Compound, Symmetry, Method, Result
ordered RbNaCdTe0.5Se1.5, #6, DFT-PBEsol, mean distance from Te to its 4 nearest neighbours 2.957 Å; mean distance from Se to its 4 nearest neighbours 2.789 Å
BeHg4Se3TeS, C2, DFT-r2SCAN, mean distance from Te to its 4 nearest neighbours 2.736 Å; mean distance from S to its 4 nearest neighbours 2.494 Å
ordered CoSbTe0.75S0.25, #1, DFT-r2SCAN, mean distance from Te to its 4 nearest neighbours 2.603 Å
Mg2Hg4S2TeSe3, #8, DFT-PBEsol, mean distance from Te to its 4 nearest neighbours 2.769 Å; mean distance from Se to its 4 nearest neighbours 2.637 Å
ordered Cd0.8Hg0.2S0.4Te0.6, #8, DFT-r2SCAN, mean distance from Te to its 4 nearest neighbours 2.824 Å
AgCuIn2Te2S2, #42, DFT-r2SCAN, mean distance from Te to its 4 nearest neighbours 2.733 Å
ordered ZnTe0.4S0.2Se0.4, #1, DFT-PBEsol, mean distance from Te to its 4 nearest neighbours 2.607 Å
Ag2CdGeTe2S2, #5, DFT-HSE06, mean distance from Te to its 4 nearest neighbours 2.739 Å; mean distance from S to its 4 nearest neighbours 2.537 Å
ordered Mg0.8Zn0.2S0.2Te0.6Se0.2, #1, DFT-r2SCAN, mean distance from Te to its 4 nearest neighbours 2.758 Å
Cu4Ge2Te5Se, P1, DFT-r2SCAN, mean distance from Te to its 4 nearest neighbours 2.595 Å
Ag2CdSnTe2SSe, #1, DFT-HSE06, mean distance from Te to its 4 nearest neighbours 2.802 Å
Cd3Zn2Te5, Cm, DFT-HSE06, mean distance from Te to its 4 nearest neighbours 2.771 Å